{"compound": "tetragonal AuNaF4", "space_group": "I4/mcm", "method": "SevenNet-l3i5 (machine-learned potential)", "min. optical phonon freq. at Γ (imag. as negative) [cm⁻¹]": 43.34}
{"compound": "ScCdGa", "space_group": "P-6m2", "method": "PET-OMat-S (machine-learned potential)", "incompressibility [GPa]": 71}
{"compound": "orthorhombic Al2GaPAs2", "space_group": "Imm2", "method": "DFT-r2SCAN", "remark": "without LO-TO splitting", "ω_max(Γ) [cm⁻¹]": 430}
{"compound": "rhombohedral AlBiSbInO6", "space_group": "R3", "system": "at 2 GPa", "method": "DFT-r2SCAN", "static εr": 19.6}
{"compound": "ZrTiSnS6", "space_group": "P3m1", "method": "mTASK", "remark": "doubtful: the differences between the cells may be largely numerical noise or rounding", "calculated band gap [eV]": 1.19}
{"compound": "rhombohedral Y3S2", "space_group": "R-3m", "method": "PET-OMat-S (machine-learned potential)", "remark": "without LO-TO splitting", "ω_max(Γ) [cm⁻¹]": 293}
{"compound": "monoclinic CdBeSr4P2As2", "space_group": "Pm", "method": "DFT-PBEsol", "formation energy per atom [eV atom⁻¹]": -0.84}
{"compound": "tetragonal GaCd2CsSe4", "space_group": "I-42m", "method": "DFT-r2SCAN", "remark": "doubtful: a reported test of magnetic order or of stability may not show what is said of it", "V/N [Å³/atom]": 29.7}
{"compound": "FeCd2Ag", "space_group": "P4/mmm", "system": "+3% biaxial strain in the (001) plane", "method": "DFT-PBEsol", "cell parameter a [Å]": 2.953, "c [Å]": 7.710, "theoretical density [g/cm^3]": 9.593, "mean distance to the closest neighbouring atom [Å]": 2.804, "shortest center-to-vertex distance in the Ag coordination polyhedron [Å]": 2.920, "maximum first-shell Ag–neighbour separation r_max [Å]": 2.953}
{"compound": "rhombohedral CoPtO2", "space_group": "R-3m", "system": "+1.5% biaxial strain in the (10-10) plane", "method": "r2SCAN+SOC", "remark": "doubtful: the average over energy may be far from the value at the Fermi level itself, and can even change the other way", "electronic density of states near the Fermi level (within about 0.2 eV) [states/eV per atom]": 0.131}
{"compound": "rhombohedral Sn3Cd5Se8", "space_group": "R-3m", "system": "+3% biaxial strain in the (0001) plane", "method": "DFT-r2SCAN", "remark": "without LO-TO splitting", "ω_max(Γ) [cm⁻¹]": 149}
{"compound": "rhombohedral CsSbS2", "space_group": "R3m", "method": "PBEsol+D3(BJ)", "formation energy per atom [eV atom⁻¹]": -0.84}
{"compound": "rhombohedral ordered SnSe0.5S1.5", "space_group": "R-3m", "system": "+2.4% biaxial strain in the (0001) plane, other dimensions held", "method": "DFT (LDA)", "calculated Eg^dir [eV]": 0.620}
{"compound": "tetragonal ordered Fe3Sn0.5Ge0.5", "space_group": "P4/mmm", "method": "HISS", "V/N [Å³/atom]": 13.8}
{"compound": "trigonal ordered K0.5Li0.5BeAs", "space_group": "P-3m1", "method": "MS0", "orientationally averaged effective hole mass (harmonic average) [mₑ]": 0.387}
{"compound": "monoclinic ordered Na0.25Li0.75HSe", "space_group": "C2", "method": "optB88-vdW", "remark": "doubtful: it includes the strain energy of another functional's geometry", "formation energy per atom [eV atom⁻¹]": -0.65}
{"compound": "tetragonal Hg2SrSi2", "space_group": "I4/mmm", "method": "DFT-HSE06", "electronic density of states near the Fermi level (within about 0.2 eV) [states/eV per atom]": 0.205}
{"compound": "orthorhombic SiCO4", "space_group": "C222_1", "method": "PET-OMAD-S (machine-learned potential)", "VRH shear modulus G [GPa]": 64.19, "E_VRH [GPa]": 138.4, "max. Γ phonon freq. (computed cell) [cm⁻¹]": 1210, "mixing enthalpy with respect to P41212 SiO2 and P41212 CO2 [meV per atom]": 4.653, "isotropic Poisson ratio (VRH)": 0.078, "aggregate compressional wave velocity VP [km s⁻¹]": 7.025}
{"compound": "ZrSn2C3", "space_group": "Imm2", "method": "DFT-PBEsol", "V/N [Å³/atom]": 16.1}
{"compound": "rhombohedral Pd6InCd2MgSi2", "space_group": "R3m", "method": "AM05", "electronic density of states near the Fermi level (within about 0.4 eV) [states/eV per atom]": 0.360}
{"compound": "Nb4C2SeSTe2", "space_group": "Cm", "system": "+1.5% biaxial strain in the (100) plane", "method": "r2SCAN+D3(BJ)", "V/N [Å³/atom]": 18.4}
{"compound": "orthorhombic ScOF", "space_group": "Pnma", "method": "DFT (LDA)", "calculated band gap [eV]": 5.01}
{"compound": "Na2FeBr4", "space_group": "Cmmm", "method": "LAK", "net spin moment [Bohr magnetons per atom]": 0.57}
{"compound": "triclinic HgAgNaGeSSe3", "space_group": "P1", "system": "-2% biaxial strain in the (010) plane", "method": "DFT-r2SCAN", "V/N [Å³/atom]": 26.1}